[transition-state theory on r2SCAN+rVV10] a-HfO2 with an OH site density of 6.7 sites/nm², (cyclopentadienyl)trimethoxohafnium adsorbed on a full inhibitor layer of aniline (bound by aniline + OH* → C6H6N* + H2O; 4.2 per nm²), 1.19 nm² supercell, gas pressure 10 Pa (remark: not checked against measurements; one patch of a glass that a learned potential made; with estimated vibrations): log10 of the equilibrium fractional coverage by the intact molecule, ignoring reactions (250 °C) = -8.3
[transition-state theory on r2SCAN+rVV10] clean TiN(100) surface, reaction RuCpEt(CO)2 → Ru(C5H5)(CO)2* + Et* (RuCpEt(CO)2 = dicarbonyl(cyclopentadienyl)(ethyl)ruthenium) at a full inhibitor layer of butanethiol (bound by BuSH → C4H9S* + ½ H2; 5.6 per nm²), less one molecule per cell,, 1.78 nm² supercell, gas pressure 10 Pa (remark: not checked against measurements; from a constrained structure, not a true saddle; its electronic state is in doubt; the inhibitors move aside, over an unknown barrier; the reference layer relaxed to a lower form; with estimated vibrations): log10 of the prefactor of the reaction from the adsorbed state in s⁻¹ (250 °C) = 13.7, log10 of the rate constant of the reaction from the adsorbed state in s⁻¹ (250 °C) = -23.1
[transition-state theory on optB88-vdW//r2SCAN+rVV10] clean ruthenium (0001) surface, reaction Ru(tmm)(CO)3 → Ru(tmm)(CO)2* + CO* (Ru(tmm)(CO)3 = tricarbonyl(trimethylenemethane)ruthenium) at a full inhibitor layer of 1-hexene (bound by BuCHCH2 → C6H11* + ½ H2; 4.4 per nm²), 1.57 nm² supercell, gas pressure 10 Pa (remark: not checked against measurements; an unconfirmed saddle; the inhibitors move aside, over an unknown barrier; the product can fall back, so it assumes a further step that takes 1 s; the top may be a constrained point on the way into the layer; with estimated vibrations): log10 of the net rate per site in s⁻¹, ignoring competing reactions (150 °C) = -14.0, log10 of the net rate per site in s⁻¹, ignoring competing reactions (250 °C) = -14.0, log10 of the net rate per site in s⁻¹, ignoring competing reactions (350 °C) = -14.1
[r2SCAN+rVV10] clean tungsten (110) surface, reaction AlEt3 → C6H14Al* + H* (by C-H scission; AlEt3 = triethylaluminium) at a full inhibitor layer of aniline (bound by aniline → C6H6N* + ½ H2; 2.7 per nm²), 1.48 nm² supercell (remark: an unconfirmed saddle; the inhibitors move aside, over an unknown barrier): reacting C-H distance at the transition state = 1.66 Å, reacting H-W distance at the transition state = 1.80 Å, reacting C-W distance at the transition state = 2.34 Å
[transition-state theory on optB88-vdW//r2SCAN+rVV10] a-SiO2 with an OH site density of 4.1 sites/nm², dicarbonyl(cyclopentadienyl)cobalt adsorbed on a full inhibitor layer of bis(dimethylamino)dimethylsilane (bound by SiMe2(NMe2)2 + H* → SiC4H12N* + C2H7N; 2.1 per nm²), 1.45 nm² supercell (remark: not checked against measurements; one patch of a glass that a learned potential made; the slab has a lower form; with estimated vibrations): Arrhenius activation energy of molecular desorption (250 °C) = 0.74 eV, log10 of the rate constant of molecular desorption in s⁻¹ (150 °C) = 8.4, log10 of the rate constant of molecular desorption in s⁻¹ (250 °C) = 10.1, log10 of the rate constant of molecular desorption in s⁻¹ (350 °C) = 11.2
[transition-state theory on r2SCAN+rVV10] clean copper (111) surface, (cyclopentadienyl)tris(dimethylamido)hafnium adsorbed on a full inhibitor layer of butanoic acid (bound by nPrCOOH → C4H7O2* + ½ H2; 6.1 per nm²), 1.48 nm² supercell, gas pressure 10 Pa (remark: not checked against measurements; with estimated vibrations): log10 of the equilibrium fractional coverage by the intact molecule, ignoring reactions (250 °C) = -10.8